{"compound": "kesterite Cu₂ZnSnS₄", "system": "under uniaxial strain of +3% in the [001] direction", "method": "DFT (PBEsol)", "lowest ω_opt(Γ) (< 0 if imaginary) [cm-1]": 79.13}
{"compound": "β-WSi₂", "method": "DFT (r2SCAN)", "Hill shear modulus [GPa]": 164.9, "Young's modulus (Voigt–Reuss–Hill average) [GPa]": 401.7, "elastic stiffness coefficient c11 [GPa]": 463.8, "elastic stiffness coefficient c12 [GPa]": 82.49, "elastic stiffness coefficient c13 [GPa]": 150.6, "elastic stiffness coefficient c33 [GPa]": 445.7, "expt.": "WSi2 (I4/mmm): shear modulus = 204 GPa, Young's modulus = 468 GPa"}